First-principles data

| compound | method | remark | E(dissociated, chemisorbed) − E(free gas + sheet) [eV] |
|---|---|---|---|
| one HF molecule on free-standing graphene with a trivacancy | rev-vdW-DF2 on r2SCAN+rVV10 geometries | r2SCAN+rVV10 missed its lab check on the few such cases measured; bonds of the sheet break open; one such state, which may not be the lowest | -1.77 |